{"compound": "Na2Pb(BO3)2", "space_group": "R-3", "method": "DFT-r2SCAN", "mean atoms-in-molecules (AIM) charge on Na [e]": 0.88, "mean atoms-in-molecules (AIM) charge on Pb [e]": 2.24, "mean atoms-in-molecules (AIM) charge on B [e]": 2.41, "mean atoms-in-molecules (AIM) charge on O [e]": -1.47}
{"compound": "K4O5Os", "space_group": "C2, monoclinic", "method": "DFT-r2SCAN", "electron band mass [mₑ]": 16.00}
{"compound": "I2Cl", "space_group": "C2", "method": "r2SCAN+rVV10", "V/N [Å³/atom]": 37.3}
{"compound": "BiI4Li", "space_group": "P2/m, monoclinic", "method": "r2SCAN+rVV10", "density of states effective mass of holes [mₑ]": 1.6, "effective density of states in the valence band at 300 K [cm^-3]": 5.2e+19, "valence-band separation E_v1 − E_v2 [eV]": 0.04}
{"compound": "CrNbRuV", "space_group": "P4mm, tetragonal", "method": "DFT-r2SCAN", "absorptive part of the interband relative permittivity at 0.5 eV": 77, "absorptive part of the interband relative permittivity at 0.75 eV": 76, "absorptive part of the interband relative permittivity at 1 eV": 48, "absorptive part of the interband relative permittivity at 1.25 eV": 35, "absorptive part of the interband relative permittivity at 1.5 eV": 35, "absorptive part of the interband relative permittivity at 2 eV": 39}
{"compound": "Ag2ErS4Tb", "space_group": "Cmm2, orthorhombic", "method": "DFT-r2SCAN", "electron band mass [mₑ]": 0.55}
{"compound": "L12 ErPt3", "method": "DFT-r2SCAN", "unscreened plasma frequency [eV]": 5.03, "root mean square (RMS) electron velocity on the Fermi surface [×10⁵ m/s]": 4.66, "interconnect figure of merit ρλ [×10⁻¹⁶ Ω m²]": 10.6}
{"compound": "SiTe3Y", "space_group": "P-31m, trigonal", "method": "r2SCAN+rVV10", "elastic stiffness constant C11 [GPa]": 66.5, "elastic stiffness constant C12 [GPa]": 16.2, "elastic stiffness constant C13 [GPa]": 8.6, "elastic stiffness constant C33 [GPa]": 26.6, "elastic stiffness constant C44 [GPa]": 8.6, "elastic stiffness constant C15 [GPa]": 3.6}